Calculated properties

F(O)-Hᵢ in zircon (ZrSiO₄) (charge 0, C1 symmetry, local vibrational mode: the 3rd highest of 4, in a phonon gap) was studied in r2SCAN meta-GGA (remark: its lab check passed, but had no case like this), where its H→D isotope shift of the defect's harmonic vibrational frequency equals -11.1 cm⁻¹ and its harmonic H/D frequency ratio with the defect's H replaced by D equals 1.013.
C on S's site next to a vacancy of W in 2H-WS2 (space group P63/mmc) (2H polytype, at the measured lattice, charge -2, C1 symmetry, local vibrational mode: the 3rd highest of 4) was studied in r2SCAN meta-GGA, where its change in harmonic wavenumber when the defect's carbon-12 atom is replaced by carbon-13 equals -18.7 cm⁻¹.
Within r2SCAN meta-GGA, B(Ga)-Nᵢ in GaN (gallium nitride) (charge 0, Cs symmetry, local vibrational mode: the highest of 10, an asymmetric N-N-B stretch) is found to have a Δω_harm (¹⁴N → ¹⁵N at the defect N) of -26.3 cm⁻¹, a change in harmonic wavenumber when the defect's boron-11 atom is replaced by boron-10 of 6.7 cm⁻¹ and a change in harmonic vibrational wavenumber when one ¹⁴N lying 1.36 Å from the defect's nitrogen is replaced by ¹⁵N of -12.3 cm⁻¹.
B(Mg)-F(O) in MgO (magnesium oxide) (charge +2, Cs symmetry, local vibrational mode: the highest of 4) was studied in r2SCAN meta-GGA (remark: its lab check passed, but had no case like this), where its change in harmonic wavenumber when the defect's boron-11 atom is replaced by boron-10 equals 42.6 cm⁻¹ and its change in harmonic vibrational frequency on ¹⁸O labelling of one ¹⁶O lying 1.40 Å from the B of the defect equals -9.3 cm⁻¹.
Within r2SCAN meta-GGA, C(S)-C(S) in molybdenite (MoS₂) (space group P6₃/mmc, #194) (2H polytype, at the measured lattice, charge -2, D3h symmetry, local vibrational mode: the 2nd highest of 4, shared by the defect's C and C, 2-fold degenerate) is found to have a Δω_harm (¹²C→¹³C at both defect C atoms) of -24.8 cm⁻¹.
O(P)-O(P) in InP (indium phosphide) (charge 0, C2v symmetry, local vibrational mode: the 5th highest of 5, shared by the defect's O and O, in a phonon gap) was studied in r2SCAN meta-GGA (remark: its lab check passed, but had no case like this), where its ¹⁶O → ¹⁸O isotope shift of the harmonic frequency (both defect O atoms substituted) equals -9.3 cm⁻¹.
Al(In)-N(O) in c-In₂O₃ (charge 0, C1 symmetry, local vibrational mode: the 3rd highest of 3, in a phonon gap) was studied in r2SCAN meta-GGA (remark: its lab check passed, but had no case like this), where its Δω_harm (¹⁴N → ¹⁵N at the defect N) equals -0.4 cm⁻¹ and its change in harmonic vibrational frequency on ¹⁸O labelling of one ¹⁶O lying 2.01 Å from the Al of the defect equals -4.1 cm⁻¹.
Ga(As)-Hᵢ in GaAs (gallium arsenide) (charge -1, Cs symmetry, local vibrational mode: the 2nd highest of 3) was studied in r2SCAN meta-GGA (remark: the cell may be too small), where its H→D isotope shift of the defect's harmonic vibrational frequency equals -259.0 cm⁻¹ and its harmonic H/D frequency ratio with the defect's H replaced by D equals 1.384.
Within r2SCAN meta-GGA, the point defect Oᵢ in HfO₂ (hafnium oxide) (space group Pca2₁, #29) (charge 0, at a 3-fold site of O, C1 symmetry, local vibrational mode: the only one, mainly a stretch of O-O) (remark: its lab check passed, but had no case like this) is found to have a ν_harm(¹⁸O) − ν_harm(¹⁶O) for isotopic substitution of the defect O of -28.4 cm⁻¹ and an isotopic shift in harmonic frequency on substituting ¹⁸O for ¹⁶O at a site 1.45 Å from the defect's O of -23.1 cm⁻¹.
C(As)-Hᵢ in cubic BAs (space group F4̄3m, #216) (charge -1, C3v symmetry, local vibrational mode: the 6th highest of 7 found about its light atoms, in a phonon gap) was studied in r2SCAN meta-GGA (remark: its lab check passed, but had no case like this; further local modes may be missing), where its change in harmonic wavenumber when the defect's carbon-12 atom is replaced by carbon-13 equals -11.7 cm⁻¹.
Within r2SCAN meta-GGA, C(As)-Hᵢ in AlAs (aluminum arsenide) (charge -2, C2v symmetry, local vibrational mode: the 3rd highest of 14, a bend or wag of H across its bonds to Al and Al) is found to have a H→D isotope shift of the defect's harmonic vibrational frequency of -237.0 cm⁻¹, a harmonic H/D frequency ratio with the defect's H replaced by D of 1.419 and a change in harmonic wavenumber when the defect's carbon-12 atom is replaced by carbon-13 of -0.9 cm⁻¹.
Within r2SCAN meta-GGA, B(Al)-Nᵢ in AlN (aluminum nitride) (charge +1, Cs symmetry, local vibrational mode: the 2nd highest of 2, mostly of atoms other than the defect's N and B, in a phonon gap) (remark: its lab check passed, but had no case like this; the ground state's spin is unsure) is found to have a change in harmonic wavenumber when the defect's boron-11 atom is replaced by boron-10 of 1.0 cm⁻¹.